Computed values

PBE0-D3(BJ)//ωB97X-D3(BJ) gives the gas-phase reaction MoOF4 + Si(OSiH3)3 → MoOF3 + SiF(OSiH3)3 (second reactant: a molecular model of an E′ centre, which is a threefold Si with an unpaired electron; surface modeled: silica) (remark: not checked against measurements) a ΔH_r(T = 298 K) of -243.1 kJ/mol.